{"compound": "Y4AgGa", "space_group": "P4/mmm, tetragonal", "method": "LDA", "volume [Å³ per atom]": 25}
{"compound": "Y4Au3Li", "space_group": "P4/mmm, tetragonal", "method": "GGA-PBEsol", "volume [Å³ per atom]": 23}
{"compound": "InGa2BAs4", "space_group": "Pm, monoclinic", "method": "HSE06", "volume [Å³ per atom]": 22}
{"compound": "Zr2Cu3In2", "space_group": "R-3m, rhombohedral", "method": "HSE06", "volume [Å³ per atom]": 19}
{"compound": "FeF4", "space_group": "Cmmm", "method": "r²SCAN+rVV10", "remark": "not the ground state", "volume [Å³ per atom]": 12}
{"compound": "SrAuCuSi2", "space_group": "I-4m2, tetragonal", "system": "uniaxial [001] strain of -1.6%", "method": "optB88-vdW", "volume [Å³ per atom]": 19}
{"compound": "Al3PSb2", "space_group": "I-4m2, tetragonal", "system": "(001) plane strained biaxially by -1.5%", "method": "GGA-PBEsol", "volume [Å³ per atom]": 26}
{"compound": "Rh4Sn7Pb", "space_group": "P-43m, cubic", "method": "r²SCAN-L", "volume [Å³ per atom]": 22}